First-principles data

PbCu9Cd3Sb3S13 (space group R3), temperature: 300 by Boltzmann equation in r²SCAN -> mean phonon Γ/ω (r2SCAN, 300 K) 37.1 %